DFT results

Calculations on the etch step (*O)3Si(CH3) + HF(g) + H2O(g) → (*O)3SiF + CH4(g) + H2O(g) (HF replacing CH3, with H2O as the proton's relay) on α-cristobalite SiO2(101) with 4.9 Si-CH3 per nm² (1.63 nm² cell) with transition-state theory on HSE06-D3(BJ)//r²SCAN+rVV10 (remark: r2SCAN+rVV10 missed its lab check on barriers) yield a log10 of the rate constant in s⁻¹ for passage from the adsorbed state through the TS at 25 °C of -24.5, a log10 of the rate constant in s⁻¹ for passage from the adsorbed state through the TS at 250 °C of -9.3 and a log10 of the rate constant in s⁻¹ for passage from the adsorbed state through the TS at 600 °C of -1.2. With hybrid DFT (HSE06), we obtain for Al-site Ni (Ni_Al) in CuAu-ordered Ga₀.₅Al₀.₅As (ordered phase of the alloy) (remark: unreliable, as a larger cell changes the relaxation energy greatly; this method missed its lab check on levels) an E_rel (e⁻ capture at q = 0) of 0.21 eV and a ⟨ħω⟩ (e⁻ capture, initial q = 0) of 22 meV. With DFT (LDA), we obtain for monoclinic ZrO₂ (P21/c) alloyed with Sr and Mo at 3.12% and 3.12% of the metal sites, respectively (relaxed lattice parameters and positions (zero stress), one Zr₃₀SrMoO₆₄ SQS, no configurational averaging) (remark: not checked against measurements) a total energy relative to the ferroelectric orthorhombic phase (Pca21) of -31.2 meV per formula unit. Calculations on Co_i in amorphous Y₂Si₂O₇ (charge state +3, ground-state site in each structural model, averaged over models) with DFT (r2SCAN) (remark: a learned potential made the glass) yield a Bader charge of Co of 1.56 e and a total magnetization of 3 Bohr magnetons.